{"formula": "Li2CuVS4", "sg": "P-42m", "case": "molybdenum substituting for vanadium, site fraction 1/4", "xc": "PET-OMat-S+D3(BJ) (machine-learned potential)", "substitution energy [eV]": 1.38}